First-principles data

r²SCAN predicts that an O atom (bonded to 1 In, 1 Ga and 1 Zn; to 1 In, 1 Ga and 2 Zn without the defect; 2.89 Å from the defect) at interstitial H (charge +1; as a hydroxyl; nearest metals Ga at 2.5 Å, In at 2.7 Å, In at 2.7 Å, In at 2.8 Å and Zn at 3.1 Å) in a-InGaZnO4 at a low density of 5.53 g/cm³ (remark: not checked against measurements; a learned potential made the glass; without the cell's charged background, about 0.2 eV higher per unit of positive charge; with the core hole its sign may differ) has an initial-state O 1s binding energy relative to the average for oxygen in the defect-free film of 0.15 eV and a ΔE_B(O 1s, initial state) with respect to the same site in the defect-free cell of 0.00 eV.